Computed values

MeNCH2 adsorbed on hydroxylated α-Al2O3(0001), with 15.3 bridging OH per nm², undissociated, 0.73 molecules/nm² by RPBE-D3//r2SCAN+rVV10 (remark: not checked against measurements) → adsorption energy, defined as E(adsorbate/surface) − E(surface) − E(free adsorbate) -0.50 eV
H₂S/α-cristobalite SiO₂(101) with 4.9 Si–CH₃ nm⁻², undissociated, 0.61 molecules/nm² by CCSD(T)-corrected RPA+rSE//r2SCAN+rVV10 (remark: not checked against measurements) → adsorption energy, defined as E(adsorbate/surface) − E(surface) − E(free adsorbate) -0.21 eV
H₂S on NH₂/H-terminated Si(100)-(2×1), one of each per dimer, with the NH₂ groups all on one side of the dimer row, undissociated, 0.85 molecules/nm² by RPBE-D3//r2SCAN+rVV10 (remark: not checked against measurements) → adsorption energy, defined as E(adsorbate/surface) − E(surface) − E(free adsorbate) -0.35 eV
SiH2(NHtBu)2 adsorbed on amorphous HfO2 with 6.7 OH per nm², coverage 0.42 per nm², intact by HSE06-D3//r2SCAN+rVV10 (remark: not checked against measurements; one small patch, and a learned potential made the glass) → adsorption energy, defined as E(adsorbate/surface) − E(surface) − E(free adsorbate) -1.57 eV